DFT results

Within PET-OMat-S (machine-learned potential), Al₂ZnRhSr (I4mm, tetragonal) is found to have a formation energy of -0.48 eV per atom.
Within WC, WVGe2Si2 (Cm) (remark: doubtful: it includes the strain energy of another functional's geometry) is found to have a formation energy of -0.26 eV per atom.
GeSi3 (P-6m2) was studied in HSE, where its theoretical smallest direct gap equals 1.361 eV.
Within r²SCAN, ordered ZnSe₀.₅Te₀.₅ (R3m, rhombohedral) (+1% equibiaxial strain in (0001)) is found to have a lattice constant a of 4.211 Å, a lattice constant c of 20.29 Å, a density of 5.392 g/cm³, a mean distance to the nearest neighbour of 2.513 Å, a shortest distance from Te to its first shell of neighbours of 2.608 Å and a longest distance from Te to its first shell of neighbours of 2.643 Å.